First-principles data

When the reaction HCOOH* → COOH* + H* on Ru(0001) precovered with 5.9 O per nm² (1.02 nm² cell) is calculated with harmonic transition-state theory on r²SCAN+rVV10//rev-vdW-DF2 (remark: the same calculation in rev-vdW-DF2 missed its lab check on clean surfaces' barriers; the barrier may be too high, as the path starts above the reactants' lowest state), the log₁₀ of the forward rate constant kf (s⁻¹) at 200 °C is 5.4, the log₁₀ of the forward rate constant kf (s⁻¹) at 300 °C is 6.6, the log₁₀ of the forward rate constant kf (s⁻¹) at 400 °C is 7.5 and the log10 kb (s⁻¹ per site, unit coverages) at 300 °C is 5.4. We ran harmonic transition-state theory on r²SCAN+rVV10//rev-vdW-DF2 on the SiH₂I₂* → SiHI₂* + H* step on Co/Si-terminated CoSi(100) carrying 2.6 preadsorbed acetylacetonate (acac) ligands per nm² (1.56 nm² cell, acac: acetylacetonate) (remark: the same calculation in rev-vdW-DF2 missed its lab check on clean surfaces' barriers; it may split as it lands; the slab's lower magnetic state isn't used) and found that its log₁₀ of the forward rate constant kf (s⁻¹) at 200 °C is 11.4, its log₁₀ of the forward rate constant kf (s⁻¹) at 300 °C is 11.8 and its log₁₀ of the forward rate constant kf (s⁻¹) at 400 °C is 12.0.